Simulation summary

1. AlPr₂Ge₄ [Pnma], wavelength: 633, thickness: 10: DFT-PBEsol lowest plasma energy ħω_p over all polarisations 2.68 eV, intermediate-to-maximum principal plasma frequency ratio 0.99, 633 nm reflectivity 59 %, −Re(ε)/Im(ε) at a wavelength of 633 nm 0.09, CIE L* 81, CIELAB a* 0.00
2. MgTi2O4 [R3m], wavelength: 555, thickness: 200: DFT-r2SCAN lowest plasma energy ħω_p over all polarisations 0.19 eV, intermediate-to-maximum principal plasma frequency ratio 1, transparency bandwidth above the lowest plasmon energy 2.99 eV, 555 nm reflectivity 18 %, −Re(ε)/Im(ε) at a wavelength of 555 nm 0.00, CIE L* 46
3. MgHf3N4 [Pm-3m], wavelength: 633, thickness: 10: DFT-r2SCAN lowest plasma energy ħω_p over all polarisations 6.70 eV, intermediate-to-maximum principal plasma frequency ratio 1, transparency bandwidth above the lowest plasmon energy 1.01 eV, 633 nm reflectivity 52 %, −Re(ε)/Im(ε) at a wavelength of 633 nm 0.92, CIE L* 75
4. Y2NF2 [P-3m1]: r2SCAN+D4 lowest plasma energy ħω_p over all polarisations 1.26 eV, intermediate-to-maximum principal plasma frequency ratio 1, solar absorptance of a flat surface 50 %